First-principles data

PBE run on Au3Cu, (111) film, about 9 Å thick, with Mg for the outermost Au finished: work function = 4.1 eV
r²SCAN run on Ru2Rh in Cmcm, (001) surface, 8.5 Å film finished: density of states within about 0.2 eV of the Fermi level = 1.166 states/eV per atom
PBE run on ordered In0.75Ga0.25S, nanosheet (remark: doubtful) finished: ionization energy = 6.2 eV
MACE-MPA-0 (machine-learned potential) run on Sc2O3 in R-3c, #167, neutral native Sc interstitial, oxygen-rich, 40 atoms/cell finished: defect formation energy = 10.0 eV
PBE run on beta-ZrSi(001) surface in Cmcm, #63, thickness t = 13.2 Å finished: mean distance to the nearest neighbour = 2.583 Å, distance between the film's outermost nuclei = 11.47 Å, shortest distance between two atoms = 2.432 Å
vdW-DF-C09 run on HfTa2C3 in Immm, neutral Ta vacancy, 30-atom cell, from the pure elements (remark: doubtful: it includes the strain energy of another functional's geometry) finished: defect formation energy = 5.6 eV
PBE run on WTaSi4 in Cmmm, #65 finished: density of states within about 0.2 eV of the Fermi level = 0.236 states/eV per atom
HSE06@PBE run on CSi2N4(010) surface in P21/m, #11, thickness t = 5.5 Å finished: calculated smallest direct gap = 3.887 eV
r²SCAN run on NiIrTi2Ge2 in Pmn21, #31 finished: density of states within about 0.4 eV of the Fermi level = 0.596 states/eV per atom
r2SCAN+SOC run on MoW6(110) surface in C2/m, #12, thickness t = 4.3 Å finished: density of states within about 0.2 eV of the Fermi level = 0.873 states/eV per atom
PET-OMat-S+D3(BJ) (machine-learned potential) run on ordered MoS1.5Se0.5 in P-1, #2, In substituting for Mo (next to 4 S and 2 Se), substitution level 1/8 finished: substitution energy = 4.5 eV
PBEsol run on MoWS2Te2, nanosheet finished: hole mass (harmonic mean over directions) = 3.888 m_e
LDA run on 2H-MoTe2 in P63/mmc, #194, neutral missing Te atom, molybdenum-rich, 24 atoms/cell (remark: doubtful: it includes the strain energy of another functional's geometry) finished: defect formation energy = 2.9 eV
r2SCAN+rVV10 run on IrNi3 in R-3m finished: net moment = 0.8 μB/atom
mBJ run on InAl2GaAs2Sb2 in Pm finished: mean electron mass = 0.13 m_e
PBE0@PBE run on fergusonite NbYO4(010) surface in C2/c, #15, thickness t = 16.6 Å finished: electron affinity = 2.6 eV
optB88-vdW run on ZrSiC2(11-20) surface in P63mc, #186, thickness t = 6.6 Å finished: calculated smallest direct gap = 0.964 eV
PBE+D3 run on Sb2Se2Te, nanosheet finished: ionization energy = 5.5 eV
PBEsol run on AlIn2Cu3O6 in P-3m1, #164, neutral Cu on the Al site, 48-atom supercell, referenced to the pure elements finished: defect formation energy = 5.6 eV
LDA run on Zr2Zn4SiGeN8 in P1, #1 finished: mean electron mass = 0.38 m_e
HSE06 run on GeBi2Te4 in R-3m, #166, nanosheet, 2-layer slab finished: electron affinity = 4.3 eV
PBEsol run on NbTiO4(100) surface in I-4m2, #119, thickness t = 5.9 Å finished: net moment = 0.0 μB/atom
PBE run on NaCsH2O2 in Pm, #6 finished: lattice constant a = 4.674 Å, lattice constant b = 4.220 Å, lattice constant c = 6.526 Å, density = 2.654 g/cm³, mean distance to the nearest neighbour = 1.531 Å, mean distance from Cs to its 15 nearest neighbours = 3.325 Å
PBE0@PBE run on alumotantite (TaAlO4), (010) face, thickness t = 16.9 Å finished: ionization energy = 8.7 eV